Calculated properties

According to PBEsol on rescaled r²SCAN geometries, a free-standing 3.94 nm thick (0001) film of Ti in P63/mmc (17 atomic layers) (remark: not checked against measurements) has an excess energy over the bulk crystal (0 K) of 0.116 eV/atom and an excess energy per nominal surface area (0 K) of 2.17 J/m².

According to PBEsol on rescaled r²SCAN geometries, a freestanding 0.93-nm-diameter nanowire oriented along the [100] direction of zirconium disilicide in No. 63 (15 atoms/cell, cell formula Zr5Si10) (remark: not checked against measurements; partly reconstructed from the ideal cut) has an excess energy over the bulk crystal (0 K) of 0.872 eV/atom and an excess energy per nominal surface area (0 K) of 1.98 J/m².

According to PBEsol on rescaled r²SCAN geometries, a suspended (001)-oriented film, 1.23 nm in thickness, of palladium monosilicide in No. 62 (16 atomic layers thick, Si surface and Pd subsurface layers on each side, 0.73 Å apart before relaxation) (remark: not checked against measurements) has an excess energy over the bulk crystal (0 K) of 0.270 eV/atom and an excess energy per nominal surface area (0 K) of 1.81 J/m².

According to r²SCAN, a suspended (112)-oriented film, 0.61 nm in thickness, of diplatinum silicide in No. 139 (3-atomic-layer-thick film) (remark: not checked against measurements) has an excess energy over the bulk crystal (0 K) of 0.474 eV/atom and an excess energy per nominal surface area (0 K) of 1.50 J/m².

According to r²SCAN, a freestanding 1.28-nm-diameter nanowire oriented along the [100] direction of titanium monoaluminide in No. 123 (hkl referred to the four-atom cell, 32 atoms/period (Al16Ti16)) (remark: not checked against measurements; magnetic here, unlike the bulk, perhaps spuriously) has an excess energy over the bulk crystal (0 K) of 0.681 eV/atom and an excess energy per nominal surface area (0 K) of 2.18 J/m².

At the PBEsol on rescaled r²SCAN geometries level, a suspended (100)-oriented film, 0.5 nm in thickness, of purple gold in No. 225 (3-atomic-layer slab with two Al-terminated surfaces) (remark: not checked against measurements) shows an excess energy over the bulk crystal (0 K, surplus atoms referred to Al metal) of 0.699 eV/atom and an excess energy per nominal surface area (0 K, surplus atoms referred to Al metal) of 1.55 J/m².

According to RPBE on rescaled r²SCAN geometries, a free-standing 1.94 nm thick (100) film of IrSi in Pnma (21 atomic layers, both faces Si-terminated and cut 1.00 Å above the next Ir layer) (remark: not checked against measurements) has an excess energy over the bulk crystal (0 K) of 0.214 eV/atom and an excess energy per nominal surface area (0 K) of 2.30 J/m².

At the RPBE on rescaled r²SCAN geometries level, a freestanding 0.82-nm-diameter nanowire oriented along the [0001] direction of Pd2Al3 in No. 164 (17 atoms/cell, cell formula Al10Pd7) (remark: not checked against measurements) shows an excess energy over the bulk crystal (0 K, surplus atoms referred to Pd metal) of 0.624 eV/atom and an excess energy per nominal surface area (0 K, surplus atoms referred to Pd metal) of 1.25 J/m².